formula	space group	expt.	method	result
In2 S3	R3m	In2 S3 (I41/amd): cohesive energy 3.45 eV per atom (heats of formation); In2 S3 (β, I41/amd): density 4.61 g/cm³	DFT-r2SCAN	density 4.37 g/cm^3; energy relative to competing phases 23 meV per atom; energy of cohesion 3.48 eV atom⁻¹
F3 N1 Y2	P-4m2	-	DFT-r2SCAN	density 5.03 g/cm^3; energy relative to competing phases 105 meV per atom; energy of cohesion 6.15 eV atom⁻¹
C1 Ga1 N1 Si1	R3m	-	DFT-r2SCAN	density 4.78 g/cm^3; energy relative to competing phases 83 meV per atom; energy of cohesion 5.49 eV atom⁻¹
Al12 Li4 Mg12 Y1	I-43m	-	DFT-r2SCAN	density 2.15 g/cm^3; energy relative to competing phases 2 meV per atom; energy of cohesion 2.68 eV atom⁻¹; D(E_F) 0.32 per eV per atom